According to r2SCAN+U, NiGaO3 (P-1) has a net magnetic moment of 0.0 μB/atom. According to r2SCAN, Cu3MoO6 (Ia-3) has a net magnetic moment of 0.0 μB/atom. According to r2SCAN+rVV10, RhMo2Te4 (P-1) has a net magnetic moment of 0.0 μB/atom. At the r2SCAN level, TlPd2TiO5 (Cmmm) (remark: the magnetic order is undecided) shows a net magnetic moment of 0.0 μB/atom.